First-principles data

Task: estimate the DFT (r2SCAN) result for Y₃O₂Cl (P6₃/mmc, no. 194).
Answer: total magnetic moment per atom 0.00 μ_B/atom

Q: What does DFT (r2SCAN) give for Zn₂AuLi (Fm3̄m, no. 225)?
A: The crystallographic density Dx is 9.56 g/cm3, the decomposition energy (negative if stable) is -34 meV/atom, the cohesive energy Ec is 2.37 eV/atom and the D(EF) is 0.24 per eV per atom.